Simulation summary

Calculations on the reaction Hf(NEtMe)4 → HfC12H32N4(H)* (in which the surface's O-H bond parts, with what it took from the surface in brackets; Hf(NEtMe)4 = tetrakis(ethylmethylamido)hafnium) at a full inhibitor layer of ethanol (bound by EtOH + OH* → C2H5O* + H2O; 5.9 per nm²), less one molecule per cell, on amorphous HfO2 with 6.7 OH per 100 Å² of surface (simulation cell cross-section 1.19 nm²) with r2SCAN+rVV10 (remark: not checked against measurements; an unconfirmed saddle; crowded by its periodic images; one patch of a glass that a learned potential made) yield a reaction barrier from the adsorbed state of 0.71 eV.

Calculations on the reaction O-H* + RuCp2 → O-Ru(C5H5)* + CpH (RuCp2 = bis(cyclopentadienyl)ruthenium) on amorphous InGaZnO4 with 6.9 OH per nm² (1.16 nm² cell) with optB88-vdW//r2SCAN+rVV10 (remark: r2SCAN+rVV10 missed its lab check on barriers; one patch of a glass that a learned potential made; the slab has a lower form) yield a reaction barrier from the adsorbed state of 1.78 eV and a transition-state energy relative to the separated reactants of 0.71 eV.

With r2SCAN+rVV10, we obtain for the reaction O-H* + MoOCl4 → O-MoOCl3* + HCl on Si-OH/Ge-H-terminated Si0.5Ge0.5(100), every dimer having OH on its Si and H on its Ge, on alternate sides of the row (simulation cell cross-section 1.22 nm²) (remark: this method missed its lab check on barriers; an electron probably moves on adsorption; one random arrangement of the alloy) a reaction barrier from the adsorbed state of 0.76 eV.

With rev-vdW-DF2//r2SCAN+rVV10, we obtain for the reaction C2F3O2* + H2 → CF3COOH + H* at a full inhibitor layer of CF3COOH (bound by CF3COOH + OH* → C2O2F3* + H2O; 3.4 per nm²) on amorphous SiO2 with 4.1 OH per 100 Å² of surface (simulation cell cross-section 1.45 nm²) (remark: r2SCAN+rVV10 missed its lab check on layers' densities and losses; one patch of a glass that a learned potential made; the slab has a lower form) a reaction barrier from the adsorbed state of 1.81 eV, a transition-state energy relative to the separated reactants of 1.70 eV, a ΔE_rxn (separated reactants → adsorbed products) of 0.51 eV, an overall reaction energy, separated reactants to separated products of 0.88 eV and a by-product desorption energy of 0.37 eV.

With r2SCAN+rVV10, we obtain for the reaction C5H7O2* + H* → Hacac at a full inhibitor layer of acetylacetone (enol) (bound by Hacac + OH* → C5H7O2* + H2O; 2.5 per nm²) on amorphous-like RuO2 layer on Ru(0001) with 3.8 surface OH per nm² (modelling Ru's native oxide) (simulation cell cross-section 1.57 nm²) (remark: this method missed its lab check on layers' densities and losses; a higher saddle may lie on the way; a structure isn't fully relaxed; its electronic state is in doubt; one patch of a glass that a learned potential made; other bonds change too) an activation barrier of 2.30 eV.

Calculations on the reaction RuCpEt(CO)2 → Ru(C5H5)Et(CO)* + CO* (RuCpEt(CO)2 = dicarbonyl(cyclopentadienyl)(ethyl)ruthenium) at a full inhibitor layer of acetylacetone (enol) (bound by Hacac → C5H7O2* + ½ H2; 3.4 per nm²), less one molecule per cell, on clean TiN(100) (simulation cell cross-section 1.78 nm²) with optB88-vdW//r2SCAN+rVV10 (remark: not checked against measurements; an unconfirmed saddle; its electronic state is in doubt) yield a reaction barrier from the adsorbed state of 2.01 eV.

With r2SCAN+rVV10, we obtain for the reaction Si-H* + SnCl4 → Si-SnCl3* + HCl on Si(100)-(2×1), with one H on each dimer atom (1.18 nm² cell) (remark: this method missed its lab check on barriers; an approximate top, which may be no true saddle) a reaction barrier from the adsorbed state of 1.16 eV and a transition-state energy relative to the separated reactants of 0.78 eV.

With optB88-vdW//r2SCAN+rVV10, we obtain for the reaction Mo(PhEt)2 → Mo(PhEt)* + PhEt (Mo(PhEt)2 = bis(ethylbenzene)molybdenum) on 4H-SiC(0001) surface with one OH group bonded to each topmost Si (simulation cell cross-section 0.98 nm²) (remark: r2SCAN+rVV10 missed its lab check on barriers; a lower path may exist; an electron probably moves on adsorption; crowded by its periodic images; on the hexagonally stacked one of this polytype's two terraces; the path was followed in a higher electronic state; the saddle covers only part of the step; the saddle may be that of another motion) a reaction barrier from the adsorbed state of 2.21 eV.

Calculations on the reaction CoCp(CO)2 → Co(C5H5)(CO)* + CO* (CoCp(CO)2 = dicarbonyl(cyclopentadienyl)cobalt) on clean Mo(110) surface (simulation cell cross-section 1.12 nm²) with RPBE//r2SCAN+rVV10 (remark: r2SCAN+rVV10 missed its lab check on barriers; a structure isn't fully relaxed; the adsorbed molecule has a nearly broken bond) yield a reaction barrier from the adsorbed state of -0.07 eV.

With rev-vdW-DF2//r2SCAN+rVV10, we obtain for the reaction MoOF3* + H2 → MoHF3(OH)* on wurtzite CoO(0001) with 5.7 bridging OH per nm² (a model of cobalt's native oxide), carrying the product of MoOF4 → MoOF3* + F* (1.40 nm² cell) (remark: not checked against measurements; the precursor's own reaction is doubtful; this method nearly closes the oxide's gap) a reaction barrier from the adsorbed state of 1.60 eV, a transition-state energy relative to the separated reactants of 1.51 eV and a ΔE_rxn (separated reactants → adsorbed products) of 0.91 eV.

With optB88-vdW//r2SCAN+rVV10, we obtain for the reaction C6H12BO3* + H* → C6H13BO3 at a full inhibitor layer of pinacolborane (bound by HBpin + H* → BC6H12O2* + H2; 2.7 per nm²) on amorphous Al2O3 with 7.2 OH per 100 Å² of surface (simulation cell cross-section 1.11 nm²) (remark: r2SCAN+rVV10 missed its lab check on layers' densities and losses; one patch of a glass that a learned potential made; the slab has a lower form) an activation barrier of 0.64 eV, a reaction energy before product desorption of 0.50 eV, a reaction energy ΔE, products fully separated of 1.63 eV and a by-product desorption energy of 1.13 eV.

Calculations on the reaction C5H7N2* + H2 → IMe + H* at a full inhibitor layer of 1,3-dimethylimidazol-2-ylidene (bound by IMe → C5H7N2* + ½ H2; 3.4 per nm²) on clean Cu(111) surface (simulation cell cross-section 1.48 nm²) with RPBE//r2SCAN+rVV10 (remark: r2SCAN+rVV10 missed its lab check on layers' densities and losses; a higher saddle may lie on the way) yield a reaction barrier from the adsorbed state of 1.21 eV, a transition-state energy relative to the separated reactants of 1.23 eV and a highest barrier measured from an on-path minimum of 0.83 eV.

With rev-vdW-DF2//r2SCAN+rVV10, we obtain for the reaction SiMe3(NMe2) → C5H14NSi* + H* (by C-H scission, on the surface's metal atoms; SiMe3(NMe2) = (dimethylamino)trimethylsilane) on bare β-Mo2N(001) (simulation cell cross-section 1.44 nm²) (remark: r2SCAN+rVV10 missed its lab check on barriers; its electronic state is in doubt; r2SCAN+rVV10's magnetism here may be an artefact; the slab has a lower form) a reaction barrier from the adsorbed state of 0.54 eV and a transition-state energy relative to the separated reactants of -0.81 eV.

With HSE06-D3(BJ)//r2SCAN+rVV10, we obtain for the reaction Ru(dmpd)* + H2 → RuH* + Hdmpd on amorphous WO3 with 4.1 OH per nm² (a model of tungsten's native oxide), carrying the product of O-H* + Ru(dmpd)2 → O-Ru(dmpd)* + Hdmpd (simulation cell cross-section 1.46 nm²) (remark: not checked against measurements; one patch of a glass that a learned potential made; the precursor's own reaction is doubtful) a reaction barrier from the adsorbed state of 0.40 eV, a transition-state energy relative to the separated reactants of -0.19 eV and a ΔE_rxn (separated reactants → adsorbed products) of -0.40 eV.

Calculations on the reaction C3H8ClSi* → CH2* + C2H6ClSi* at a full inhibitor layer of chlorotrimethylsilane (bound by SiMe3Cl → SiC3H8Cl* + ½ H2; 2.5 per nm²) on bare Ru(0001) (1.57 nm² cell) with r2SCAN+rVV10 (remark: this method missed its lab check on layers' densities and losses; some of the layer's molecules broke further as it was packed) yield an activation barrier of 0.03 eV.

Calculations on the reaction Mo(CO)6 → MoC5O5* + CO* on NiSi(010) without adsorbates, in the Pnma convention that takes b as the shortest axis (simulation cell cross-section 1.13 nm²) with r2SCAN+rVV10 (remark: this method missed its lab check on barriers; the slab has a lower form) yield a reaction barrier from the adsorbed state of 1.17 eV and a transition-state energy relative to the separated reactants of -0.30 eV.